DFT results

At the PBEsol level, cubic ZnSc₃S [Pm-3m, no. 221] shows a formation energy of -0.7 eV per atom. At the PBEsol level, hexagonal VMoP [P-62m, no. 189] shows a formation energy of -0.7 eV per atom. At the r²SCAN level, orthorhombic AuLaSi [Pmma, no. 51] shows a formation energy of -0.8 eV per atom. According to WC, Mg2ScAu [P4mm] (remark: doubtful: it includes the strain energy of another functional's geometry) has a formation energy of -0.4 eV per atom. According to rSCAN, YSc2InN4 [P-42m] has a formation energy of -1.4 eV per atom. According to PBEsol, AgIn2 [P4/mmm] has a formation energy of 0.0 eV per atom. At the PBEsol level, rhombohedral HIrSSe [R3m, no. 160] shows a formation energy of -0.3 eV per atom. At the HSE06 level, cubic Y₃MgN [Pm-3m, no. 221] shows a formation energy of -0.8 eV per atom. At the r2SCAN+rVV10 level, cubic TiZrBa₂S₆ [Fm-3m, no. 225] shows a formation energy of -2.1 eV per atom. At the HSE06 level, hexagonal ordered Hf₀.₅Zr₀.₅B₂ [P6/mmm, no. 191] (remark: doubtful: it includes the strain energy of another functional's geometry) shows a formation energy of -1.1 eV per atom. According to PBEsol, Ru3Pd3Ge2Si [P-6] has a formation energy of -0.3 eV per atom. According to r2SCAN+rVV10, triclinic ordered Al₂Se₀.₅S₂.₅ [P1, no. 1] has a formation energy of -1.3 eV per atom. At the r2SCAN+SOC level, Tl2PdCl3Br [Amm2] shows a formation energy of -0.9 eV per atom. According to PBEsol, trigonal Zn₅MgS₆ [P3m1, no. 156] has a formation energy of -0.9 eV per atom. According to SCAN+rVV10, rhombohedral PtCo₂Ti₃Ge₃ [R32, no. 155] (remark: doubtful: it includes the strain energy of another functional's geometry) has a formation energy of -0.7 eV per atom. At the r2SCAN-L level, orthorhombic GaTaHf [Ima2, no. 46] shows a formation energy of -0.4 eV per atom. According to PBEsol+D3(BJ), monoclinic Sn₂Sb₂Te₂Se₃ [Cm, no. 8] has a formation energy of -0.2 eV per atom. At the PBEsol level, rhombohedral Al₃Ga₃B₂Sb₈ [R3m, no. 160] shows a formation energy of 0.1 eV per atom. According to PBEsol, rhombohedral HgBe₄S₅ [R3m, no. 160] has a formation energy of -0.8 eV per atom. According to r2SCAN+D3(BJ), Ba3As2Sb [P-62m] has a formation energy of -1.3 eV per atom. According to LDA, Mg3Hg2ZnTe6 [P3m1] has a formation energy of -0.5 eV per atom. According to SevenNet-l3i5 (machine-learned potential), trigonal GaAlSrGe₂O₈ [P3, no. 143] has a formation energy of -2.2 eV per atom. According to r²SCAN, orthorhombic Au₂GeSe₃ [Imm2, no. 44] has a formation energy of 0.0 eV per atom. At the vdW-DF3-opt1 level, orthorhombic Rb₄HI₃ [Cmmm, no. 65] (remark: doubtful: it includes the strain energy of another functional's geometry) shows a formation energy of -1.4 eV per atom.